DFT results

Cu2GaFeO4 in P-6m2, +2.25% shear strain between [1-100] and [0001] by r2SCAN+rVV10 → largest spin moment on one atom 4.038 μB
SnHg₂SiAs₄ in I-42m by WC → calculated band gap 0.00 eV
SnLa₂BaO₆ in P4/mmm by PBEsol → reflectance at 589 nm 5.971 %, refractive index at 589 nm 1.563, extinction coefficient at 589 nm 0.282, refractive index at 193 nm 2.064, extinction coefficient at 193 nm 0.884
Pb4GeS2Se3 in R-3m by PET-OMat-S (machine-learned potential) → shear modulus (Hill average) 26.02 GPa, Young's modulus (Hill average) 66.04 GPa, elastic constant C11 78.97 GPa, elastic constant C12 24.10 GPa, elastic constant C13 38.03 GPa, elastic constant C33 71.47 GPa
Fe₂As₂TeSe in P-1 by r2SCAN+rVV10 (remark: doubtful: it includes the strain energy of another functional's geometry) → formation energy -0.19 eV per atom
Cu₃Co₂Ti₃ in P-62m by r²SCAN → density of states within about 0.2 eV of the Fermi level 0.569 states/eV per atom
L12 Pt₃Mn in Pm-3m by BLYP → elastic Debye temperature 246.3 K
CoIr₂Ru in Pmmm, spins parallel by PBEsol → density of states within about 0.4 eV of the Fermi level 1.127 states/eV per atom, spin polarisation near the Fermi level -11.55 %, largest spin moment on one atom 1.022 μB